Computed values

We ran r²SCAN+rVV10 on Pmn21 WTe2(001) on Pnma SrH2(100) (remark: this method failed a lab check: work of separation) and found that its work of separation (WoS) is 0.288 J m-2.

We ran r²SCAN+rVV10 on HfO2(210) [Pca2_1] with a CaNb2O4(010) [Pbcm] overlayer and found that its work of separation (WoS) is 2.06 J m-2, its d_min (film–substrate) is 2.17 angstrom and its interface dipole (ID) is -1.97 eV.

We ran r²SCAN+rVV10 on TaON(100) [P2_1/c] with a MgTe2(100) [Pa-3] overlayer and found that its work of separation (WoS) is 1.10 J m-2, its d_min (film–substrate) is 2.02 angstrom and its interface dipole (ID) is -0.135 eV.

We ran r²SCAN+rVV10 on RuSi(110) [P2_13] with a Nb(110) [Im-3m] overlayer (remark: this method failed a lab check: work of separation) and found that its work of separation (WoS) is 4.67 J m-2.

We ran r²SCAN+rVV10 on InP(110) [F-43m] with a CuSe2(010) [Pnnm] overlayer (remark: this method failed a lab check: work of separation) and found that its work of separation (WoS) is 0.523 J m-2.

We ran r²SCAN+rVV10 on Au(111) [Fm-3m] with an Ag(111) [Fm-3m] overlayer, lattice match 2 and found that its work of separation (WoS) is 2.29 J m-2, its d_min (film–substrate) is 2.70 angstrom and its work function of Ag minus that of Au is -0.778 eV.

We ran r²SCAN+rVV10 on CoO(100) [Fm-3m] with a PbSe(100) [Fm-3m] overlayer and found that its work of separation (WoS) is 0.879 J m-2, its d_min (film–substrate) is 2.75 angstrom and its interface dipole (ID) is -0.250 eV.

When Al4CO4(010) [Cmc2_1] with a CuI(100) [F-43m] overlayer is calculated with r²SCAN+rVV10, the work of separation (WoS) is 0.871 J m-2, the d_min (film–substrate) is 1.87 angstrom and the interface dipole (ID) is 0.566 eV.